Calculated properties

Q: What does DFT (r2SCAN) give for In replacing Y in AlB2-type yttrium disilicide (site fraction 1/8)?
A: The near-Fermi-level density of states (DOS, window half-width ≈ 0.4 eV) is 0.492 states/eV per atom.

Q: What does rev-vdW-DF2 give for trigonal Ti2SiF2 (P-3m1, trigonal)?
A: The calculated electronic band gap is 0.0 eV.

Task: estimate the r2SCAN+rVV10 result for a neutral N-on-Cr antisite (8-fold site) in Cr8N (P42/mnm) (36-atom cell) (remark: doubtful: the cells may be in different spin or electronic states, so their differences needn't come from the stated change).
Answer: near-Fermi-level density of states (DOS, window half-width ≈ 0.4 eV) 0.411 states/eV per atom

Q: What does optB88-vdW give for N replacing S in tetragonal Ba2Ca2SbBiS (I4mm, tetragonal) (site fraction 1/5)?
A: The calculated widest DOS gap near the Fermi level EF is 0.538 eV and the calculated HOMO-LUMO gap is 0.000 eV.

Task: estimate the PBEsol+DMFT result for S replacing B in trigonal Pd9Ca3B2Ge (P-3m1, trigonal) (site fraction 1/4).
Answer: largest persistent d-electron local moment in the paramagnet 0.025 Bohr magnetons and highest instantaneous on-site magnetic moment of the d electrons 0.671 Bohr magnetons

Task: estimate the SevenNet-0 (machine-learned potential) result for monoclinic Zn3GeTe2F6 (C2, monoclinic).
Answer: GH 16.62 GPa, E_Hill 43.07 GPa and Poisson's ratio from the Hill-averaged bulk and shear moduli 0.296

Task: estimate the mBEEF result for tetragonal Ru3Ti2Sc (P4/mmm, tetragonal).
Answer: near-Fermi-level density of states (DOS, window half-width ≈ 0.4 eV) 0.375 states/eV per atom

Task: estimate the DFT (PBEsol) result for the neutral C vacancy in hexagonal NbTaCN (P63mc, hexagonal) (32-atom supercell, elemental reference states).
Answer: energy of formation 1.4 eV

Q: What does PET-OMat-S (machine-learned potential) give for orthorhombic Al2CuAu6 (Fmmm, orthorhombic)?
A: The atomic volume is 17 Å3/atom.

Q: What does hybrid DFT (HSE06) give for the (100) surface plane of tetragonal Ga2Y2Mg (P4/mbm, tetragonal) (7.3 Å thick layer)?
A: The electron work function is 3.2 eV.

Task: estimate the r2SCAN+D3(BJ)-ATM result for the neutral Si vacancy (site 2 of 3) in orthorhombic VTi2Si3 (Amm2, orthorhombic) (36-atom simulation cell).
Answer: near-Fermi-level density of states (DOS, window half-width ≈ 0.4 eV) 0.650 states/eV per atom

Q: What does SevenNet-0 (machine-learned potential) give for rhombohedral Sr2Ba5 (R-3m, rhombohedral)?
A: The lowest zone-center optical phonon frequency (negative if imaginary) is 34.92 1/cm.